Computed values

[Pd(C3H4N2)(H2O)3]2+ cation in aqueous media, square planar, singlet, ligand bound by 1 ring N, protonated at ring N; ligand, in any protonation state: imidazole
functional: ωB97M-V/SMD//B3LYP-D4 with 12 explicit outer waters
remark: a structure keeps a stray imaginary mode
summed IAO partial charge of the outer waters: 0.63 e

aqueous [Ru(C2H6NO)(H2O)4]²⁺, octahedral, doublet, ligand bound by 1 alcohol O and 1 amine N; ligand, in any protonation state: ethanolamine
functional: ωB97M-V/SMD//B3LYP-D4 with 12 explicit outer waters
summed IAO partial charge of the outer waters: 0.58 e

aqueous [Cu(HPO4)(H2O)4], square pyramidal, doublet, ligand bound by 1 phosphoryl O, protonated at phosphoryl O; ligand, in any protonation state: phosphate
functional: ωB97M-V/SMD//B3LYP-D4 with 12 explicit outer waters
summed IAO partial charge of the outer waters: 0.09 e

aqueous [SrCl(H2O)7]⁺, square antiprismatic, singlet
functional: ωB97M-V/SMD//B3LYP-D4 with 12 explicit outer waters
summed IAO partial charge of the outer waters: 0.29 e

[Au(C6H5N3)(H2O)3]³⁺ dissolved in water, square planar, singlet, ligand bound by 1 ring N, protonated at ring N; ligand, in any protonation state: benzotriazole
functional: ωB97M-V/SMD//B3LYP-D4 with 12 explicit outer waters
summed IAO partial charge of the outer waters: 0.96 e

[AlCl(OH)(H2O)4]⁺(aq), octahedral, singlet
functional: ωB97M-V/SMD//B3LYP-D4 with 12 explicit outer waters
summed IAO partial charge of the outer waters: 0.41 e

aqueous [As(HO2)3(OH)3]⁻, octahedral, singlet, ligand bound by 3 O, protonated at O ×3; ligand, in any protonation state: peroxide
functional: ωB97M-V/SMD//B3LYP-D4 with 12 explicit outer waters
summed IAO partial charge of the outer waters: -0.17 e

aqueous [Ta(C3H7NO2)(OH)5], octahedral, singlet, ligand bound by 1 carboxyl O, protonated at amine N; ligand, in any protonation state: β-alaninate
functional: ωB97M-V/SMD//B3LYP-D4 with 12 explicit outer waters
summed IAO partial charge of the outer waters: -0.10 e

aqueous species NbOF3(OH)(H2O)⁻, octahedral, singlet
functional: ωB97M-V/SMD//B3LYP-D4 with 12 explicit outer waters
summed IAO partial charge of the outer waters: -0.12 e

[Zn(C6H5N3)(H2O)5]2+ cation in aqueous media, octahedral, singlet, ligand bound by 1 ring N, protonated at ring N; ligand, in any protonation state: benzotriazole
functional: ωB97M-V/SMD//B3LYP-D4 with 12 explicit outer waters
summed IAO partial charge of the outer waters: 0.43 e

aqueous [Mn(C6H4O2)(H2O)4] complex, octahedral, sextet, ligand bound by 2 phenolic O; ligand, in any protonation state: catecholate
functional: ωB97M-V/SMD//B3LYP-D4 with 12 explicit outer waters
summed IAO partial charge of the outer waters: 0.02 e

[Ir(NO3)(H2O)5]2+ cation in aqueous media, octahedral, singlet, ligand bound by 1 O; ligand, in any protonation state: nitrate
functional: ωB97M-V/SMD//B3LYP-D4 with 12 explicit outer waters
summed IAO partial charge of the outer waters: 0.75 e

aqueous [Ge(C2H4NO2)(OH)3(H2O)], octahedral, singlet, ligand bound by 1 amine N and 1 carboxyl O; ligand, in any protonation state: glycinate
functional: ωB97M-V/SMD//B3LYP-D4 with 12 explicit outer waters
summed IAO partial charge of the outer waters: -0.15 e

aqueous species SnF5(H2O)⁻, octahedral, singlet
functional: ωB97M-V/SMD//B3LYP-D4 with 12 explicit outer waters
summed IAO partial charge of the outer waters: -0.01 e

aqueous [Fe(C6H5N3)(H2O)5]³⁺, octahedral, sextet, ligand bound by 1 ring N, protonated at ring N; ligand, in any protonation state: benzotriazole
functional: ωB97M-V/SMD//B3LYP-D4 with 12 explicit outer waters
summed IAO partial charge of the outer waters: 0.93 e

aqueous [Fe(C2O4)(OH)(H2O)3] complex, octahedral, sextet, ligand bound by 2 carboxyl O; ligand, in any protonation state: oxalate
functional: ωB97M-V/SMD//B3LYP-D4 with 12 explicit outer waters
summed IAO partial charge of the outer waters: 0.21 e

aqueous [Ru(C2H3O2)(OH)(H2O)4]⁺, octahedral, doublet, ligand bound by 1 carboxyl O; ligand, in any protonation state: acetate
functional: ωB97M-V/SMD//B3LYP-D4 with 12 explicit outer waters
summed IAO partial charge of the outer waters: 0.32 e

aqueous [TiF6]³⁻, octahedral, doublet
functional: ωB97M-V/SMD//B3LYP-D4 with 12 explicit outer waters
summed IAO partial charge of the outer waters: -0.69 e

aqueous [BF3(OH)]⁻, tetrahedral, singlet
functional: ωB97M-V/SMD//B3LYP-D4 with 12 explicit outer waters
summed IAO partial charge of the outer waters: -0.19 e

[Ni(CHN4)(H2O)5]⁺(aq), octahedral, triplet, ligand bound by 1 ring N; ligand, in any protonation state: tetrazolate
functional: ωB97M-V/SMD//B3LYP-D4 with 12 explicit outer waters
summed IAO partial charge of the outer waters: 0.26 e

aqueous [Cr(HO2)3(H2O)3], octahedral, quartet, ligand bound by 3 O, protonated at O ×3; ligand, in any protonation state: peroxide
functional: ωB97M-V/SMD//B3LYP-D4 with 12 explicit outer waters
summed IAO partial charge of the outer waters: 0.16 e

[Ga(NCS)(H2O)5]2+ cation in aqueous media, octahedral, singlet, ligand bound by 1 N; ligand, in any protonation state: thiocyanate
functional: ωB97M-V/SMD//B3LYP-D4 with 12 explicit outer waters
summed IAO partial charge of the outer waters: 0.70 e

aqueous [Fe(C2H7NO)(H2O)4]²⁺, octahedral, quintet, ligand bound by 1 alcohol OH and 1 amine N, protonated at coordinated alcohol O; ligand, in any protonation state: ethanolamine
functional: ωB97M-V/SMD//B3LYP-D4 with 12 explicit outer waters
summed IAO partial charge of the outer waters: 0.52 e

aqueous [SbF3(H2O)2], roughly square pyramidal, singlet
functional: ωB97M-V/SMD//B3LYP-D4 with 12 explicit outer waters
summed IAO partial charge of the outer waters: 0.18 e

aqueous [Cu(NO3)(OH)(H2O)3] complex, square pyramidal, doublet, ligand bound by 1 O; ligand, in any protonation state: nitrate
functional: ωB97M-V/SMD//B3LYP-D4 with 12 explicit outer waters
summed IAO partial charge of the outer waters: 0.10 e

aqueous [Pb(C6H4O2)(H2O)2], seesaw, singlet, ligand bound by 2 phenolic O; ligand, in any protonation state: catecholate
functional: ωB97M-V/SMD//B3LYP-D4 with 12 explicit outer waters
summed IAO partial charge of the outer waters: -0.08 e

[Ga(C6H5O)(H2O)5]2+ cation in aqueous media, octahedral, singlet, ligand bound by 1 phenolic O; ligand, in any protonation state: phenolate
functional: ωB97M-V/SMD//B3LYP-D4 with 12 explicit outer waters
summed IAO partial charge of the outer waters: 0.72 e

aqueous [In(C2H3N3)(H2O)5]³⁺, octahedral, singlet, ligand bound by 1 ring N, protonated at ring N; ligand, in any protonation state: 1,2,4-triazole
functional: ωB97M-V/SMD//B3LYP-D4 with 12 explicit outer waters
remark: a structure keeps a stray imaginary mode
summed IAO partial charge of the outer waters: 0.84 e

[NbOF4(OH)]²⁻ dissolved in water, octahedral, singlet
functional: ωB97M-V/SMD//B3LYP-D4 with 12 explicit outer waters
summed IAO partial charge of the outer waters: -0.41 e

[In(C6H4O2)(H2O)4]⁺(aq), octahedral, singlet, ligand bound by 2 phenolic O; ligand, in any protonation state: catecholate
functional: ωB97M-V/SMD//B3LYP-D4 with 12 explicit outer waters
summed IAO partial charge of the outer waters: 0.41 e

[Co(C6H4O2)2]²⁻ dissolved in water, tetrahedral, quartet, ligand bound by 4 phenolic O; ligand, in any protonation state: catecholate
functional: ωB97M-V/SMD//B3LYP-D4 with 12 explicit outer waters
summed IAO partial charge of the outer waters: -0.66 e

[Ti(C2O4)2(OH)2]²⁻ dissolved in water, octahedral, singlet, ligand bound by 4 carboxyl O; ligand, in any protonation state: oxalate
functional: ωB97M-V/SMD//B3LYP-D4 with 12 explicit outer waters
summed IAO partial charge of the outer waters: -0.32 e